Simulation summary

Task: estimate the r2SCAN result for Ga<sub>3</sub>Ni<sub>4</sub>Si in R3 (remark: +1.55 eV on another face).
Answer: adsorption energy of H less that of CO by r2SCAN 1.15 eV

Q: What does r2SCAN give for Tm5Pt3 in P63/mcm (remark: +2.05 eV on another face)?
A: The adsorption energy of H less that of CO by r2SCAN is 1.51 eV.

Q: What does r2SCAN give for ZrNi<sub>2</sub>Ge in Pnma (slab: large) (remark: +1.37 eV and +1.16 eV on other faces)?
A: The adsorption energy of H less that of CO by r2SCAN is 1.42 eV.